{"compound": "FeCoPt5Ni3", "space_group": "Cm", "method": "PET-OMat-S (machine-learned potential)", "volume [Å³ per atom]": 13.3}
{"compound": "rhombohedral ordered HfAs₀.₅P₀.₅", "space_group": "R3m, #160", "method": "PET-OMAD-S (machine-learned potential)", "volume [Å³ per atom]": 18.4}
{"compound": "Lu₂ZrO₅", "system": "(001) thin film, roughly 11 angstroms thick, using the ordered phase's crystallographic axes, outermost lutetium atoms replaced by yttrium", "method": "HSE06", "ionization potential [eV]": 5.39}
{"compound": "tetragonal Co₄Pt₅Zn", "space_group": "P4/mmm, #123", "method": "MACE-MPA-0 (machine-learned potential)", "volume [Å³ per atom]": 13.7}
{"compound": "eulytite-type Bi₄Ge₃O₁₂", "system": "Ti dopant on a Bi site, 1/8 substitution", "method": "r2SCAN+D3(BJ)-ATM", "substitution energy [eV]": -2.95}
{"compound": "chalcopyrite CuGaS2", "space_group": "I-42d", "system": "Au substituting for Ga, 12.5% Au", "method": "r2SCAN+D3(BJ)", "remark": "doubtful", "net spin moment of the cell [μB]": 0.348, "largest spin moment on one atom [μB]": 0.028}
{"compound": "tetragonal Ca₂LaY(1 1 0) surface", "space_group": "P4mm, #99", "system": "film 5.3 angstroms in thickness", "method": "r2SCAN+SOC", "remark": "doubtful: it includes the strain energy of another functional's geometry", "surface energy [J/m²]": 0.66}
{"compound": "trigonal CsLiSnCl₆(11-20) surface", "space_group": "P312, #149", "system": "film 13.0 angstroms in thickness", "method": "SCAN+rVV10", "electron affinity [eV]": 4.67}
{"compound": "triclinic K₂WO₃S", "space_group": "P-1, #2", "system": "Ta dopant on a W site, 1/4 substitution", "method": "optB86b-vdW", "net spin moment of the cell [μB]": 1, "largest spin moment on one atom [μB]": 0.325}
{"compound": "trigonal Sn₂Sb₂Se₅", "space_group": "P-3m1, #164", "system": "neutral Se-on-Sb antisite defect, pure-element reservoirs, 36-atom supercell", "method": "MACE-MPA-0 (machine-learned potential)", "remark": "doubtful: it includes the strain energy of another functional's geometry", "formation energy [eV]": 1.17}
{"compound": "tetragonal PrBi₂O₄I", "space_group": "P4/mmm, #123", "method": "BEEF-vdW", "density of states within about 0.4 eV of the Fermi level [states/eV per atom]": 0.472, "spin polarisation near the Fermi level [%]": 96.16, "largest spin moment on one atom [μB]": 1.847}
{"compound": "tetragonal Ta₄Ru₅Zn(1 1 0) surface", "space_group": "P4/mmm, #123", "system": "film 6.7 angstroms in thickness", "method": "PBEsol", "surface energy [J/m²]": 2.43}
{"compound": "1T-TaS₂", "space_group": "P-3m1, #164", "system": "Sb dopant on a Ta site, 1/9 substitution", "method": "r2SCAN", "remark": "doubtful: it includes the strain energy of another functional's geometry", "substitution energy [eV]": 2.97}
{"compound": "orthorhombic ordered Si₀.₅Ge₀.₂Sn₀.₃", "space_group": "Imm2, #44", "system": "neutral Ge vacancy defect (next to 4 Si), pure-element reservoirs, 30-atom supercell", "method": "PBEsol", "formation energy [eV]": 3.19}
{"compound": "tetragonal SrPt₂ZnGe(1 0 0) surface", "space_group": "I-4m2, #119", "system": "film 8.7 angstroms in thickness", "method": "r2SCAN", "surface energy [J/m²]": 1.01}
{"compound": "orthorhombic CsPS₃", "space_group": "Immm, #71", "method": "r2SCAN", "formation energy [eV per atom]": -0.87}